Compound & Symmetry & Theory & Result \\
\hline
AlBrCl4 & No. 15 & rev-vdW-DF2 & E_form -1.2 eV atom⁻¹ \\
Hg3In & No. 221 & isotropic Eliashberg theory in PBEsol & superconducting T_c within the isotropic approximation to Eliashberg theory 2.4 K \\